Calculated properties

Calculations on SnGeSiSe₆ [P2, monoclinic] (biaxial ε∥ = +1.6%, (100) plane) with HSE06@PBE yield a theoretical band gap of 1.04 eV.
With DFT-PBEsol, we obtain for V₄Zn₅ [I4/mmm, tetragonal] (biaxial ε∥ = +0.8%, (001) plane) a theoretical band gap of 0.00 eV.
With revPBE, we obtain for TiTaC₂ [R3m, rhombohedral] a theoretical band gap of 0.00 eV.
With GW (G₀W₀@PBE), we obtain for zincblende Sn₀.₅Si₀.₅ a theoretical band gap of 0.91 eV.